Calculated properties

With DFT (r2SCAN), we obtain for MnCo4Al (Cmmm) a theoretical density of 7.55 g/cm³, a cohesion energy of 4.53 eV/atom and a density of states at the Fermi level of 0.466 per eV per atom.
Calculations on ScTc (Pm-3m) with DFT (r2SCAN) yield a theoretical density of 6.92 g/cm³, a cohesion energy of 5.16 eV/atom and a density of states at the Fermi level of 1.276 per eV per atom.
With DFT (r2SCAN), we obtain for Bi2ClLaO4 (P4/mmm) a theoretical density of 7.62 g/cm³, a formation energy with respect to competing phases of -38 meV atom⁻¹ and a cohesion energy of 4.82 eV/atom.
With rev-vdW-DF2, we obtain for Cl4GaHg (C2/m) a theoretical density of 3.81 g/cm³ and a formation energy with respect to competing phases of 33 meV atom⁻¹.